trigonal Ti₃SnS₈ (P3̄m1), 2D sheet, 2 ML by PBE+rVV10L (remark: doubtful) => DOS within ~0.2 eV of E_F 0.075 states/eV per atom
MgO, bismuth incorporated on the magnesium sublattice, substituted fraction x = 1/16 by WC (remark: doubtful: the moment doesn't fit the electron count, so bands are partly filled on this k-mesh) => net μ_spin per cell 0.594 Bohr magnetons, max. atomic spin moment m_s 0.052 Bohr magnetons
MnP-type ZrTe(001) surface (Pnma), d_slab = 7.0 Å by PBE => surface energy σ 0.7 J m-2
cubic K₂PtBr₆(111) surface, d_slab = 18.3 Å by SevenNet-0+D3(BJ) (machine-learned potential) => surface energy σ 0.2 J m-2
monoclinic Co₂Ag₂Al₃(010) surface (Cm), d_slab = 7.1 Å by PW91 => DOS within ~0.2 eV of E_F 1.052 states/eV per atom
TlAs, (110)-cut slab, about 9 Å thick, with bismuth in place of the outermost arsenic by PBEsol => work function Φ 4.0 eV
Cu₃Al₂, (001)-cut slab, parent-cubic {210} orientation, thickness of about 8 Å, with replacement of the outermost aluminum by tin by PBEsol => average nearest-neighbor distance 2.452 Å, thickness between the outermost atoms 7.810 Å, shortest interatomic distance between a substituted site and the remainder of the film 2.440 Å
Nb2O3Se (P3m1), under -3% of biaxial strain in the (0001) plane (on the ordered crystal's own axes) by PBE (remark: doubtful) => DOS within ~0.4 eV of E_F 0.764 states/eV per atom
A-type Ce₂O₃(0001) surface, d_slab = 5.9 Å by revPBE (remark: doubtful: it includes the strain energy of another functional's geometry) => surface energy σ 0.4 J m-2
tetragonal PdNiGaAl(110) surface (P4mm), d_slab = 6.2 Å by PBEsol => average nearest-neighbor distance 2.483 Å, slab thickness d between the centres of the outermost atoms 4.520 Å, minimum nearest-neighbour distance 2.374 Å
trigonal Sc₂InN₃(101̄0) surface (P3̄m1), d_slab = 8.4 Å by r²SCAN => computed energy gap 0.4 eV
Ta2W2CN3 (Fmm2) by rSCAN => DOS within ~0.4 eV of E_F 0.219 states/eV per atom